[HSE06 on r2SCAN geometries] a-InGaZnO (In:Ga:Zn = 5:1:6), Zn atom (bonded to 4 O at 1.90 to 2.00 Å), undefected host, quenched structure no. 6 (remark: such values missed their lab check; a learned potential made the glass): quadrupole coupling C_Q of ⁶⁷Zn = -13.4 MHz
[B3LYP-D4/C-PCM] second intermediate in the aqueous cleavage of the Si-Si bond of Si(OH)3-Si(OH)3 (a cluster model of silicon) by water, 3 further explicit waters, in pure water, associative path; at this point: with the bond broken and a new group on the center: Si-Si distance (bond to the leaving group) = 4.026 Å
[harmonic transition-state theory on optB88-vdW//rev-vdW-DF2] reaction Ru(CH2CHCHCH2)(PhEt)* → Ru(cyclo[C(CH2CH2)CHCHCHCHCH])(CH2CHCHCH2)* + H* on Ru(10-15) precovered with 11.8 H per nm², 1.69 nm² cell, PhEt: ethylbenzene (remark: the same calculation in rev-vdW-DF2 missed its lab check on clean surfaces' barriers; an adsorbate's ring lies on the surface, and has nearly left its metal; may be too fast, as any rise to the separated fragments isn't counted): log10 of the forward rate constant in s⁻¹ (200 °C) = 0.2, log10 of the forward rate constant in s⁻¹ (300 °C) = 2.2, log10 of the forward rate constant in s⁻¹ (400 °C) = 3.7
[PBEsol on rescaled r2SCAN geometries] titanium diboride in P6/mmm, carbon interstitial defect, alternative low-energy configuration, C coordinated to 2 B and 3 Ti, 1.61 Å from the closest B site of the defect-free lattice (remark: not checked against measurements): relative energy (above r2SCAN's most stable site, which has C next to 2 B, host B displaced off the lattice sites; without zero-point energy) = -0.09 eV
[r2SCAN+rVV10] α-cristobalite SiO₂(101) with 4.9 OCH₃ per 100 Å², etch step (*O)3Si(OCH3) + H2O(g) → (*O)2Si(OCH3)(OH) + *OH (H2O breaking the Si-O back bond), 1.63 nm² surface cell: Si-O distance at the transition state (a bond that the reaction forms) = 1.79 Å, O-H distance at the transition state (a bond that the reaction forms) = 1.28 Å, O-H distance at the transition state (a bond that the reaction breaks) = 1.15 Å, Si-O distance at the transition state (a bond that the reaction breaks) = 2.02 Å, lower bound on the transition state's imaginary frequency = 790 cm-1
[harmonic transition-state theory on optB88-vdW//rev-vdW-DF2] the reaction Ti(CH3NCH2)(N(CH3)2)Cl2* → Ti(N(CH3)2)Cl2* + CH3NCH2* on Si-terminated C49-TiSi2(021) (axes a < c < b) (remark: the same calculation in rev-vdW-DF2 missed its lab check on barriers): log10 of the forward rate constant in s⁻¹ (200 °C) = 6.2, log10 of the forward rate constant in s⁻¹ (300 °C) = 7.4, log10 of the forward rate constant in s⁻¹ (400 °C) = 8.3, log10 of the backward rate constant in s⁻¹ (300 °C, per site at unit coverages) = 8.0
[LAK with a full core hole on r2SCAN geometries] a-InGaZnO (In:Ga:Zn = 1:1:2), O atom (neighbours Ga at 1.85 Å (which has 4 O), Zn at 1.99 Å (3 O), Zn at 2.07 Å (3 O), Zn at 2.10 Å (4 O); 2.45 Å from the defect) at an O vacancy (charge 0; the missing O was bonded to 1 Ga and 3 Zn; nearest metals Ga at 1.4 Å, Zn at 1.7 Å, Zn at 1.7 Å, Zn at 2.3 Å and Zn at 3.3 Å), broadening width 1 eV, energies corrected to reproduce the experimental peak in ZnO (remark: not checked against measurements; a learned potential made the glass): peak cross-section of the O K-edge absorption (the only peak) = 1.03 Mb
[r²SCAN] iridium dioxide in P4₂/mnm, gallium interstitial defect: Bader charge of Ga = 1.85 e, magnetic moment of Ga = 0 μB, relaxation volume = 14.3 Å³, shortest Ga-O distance = 1.88 Å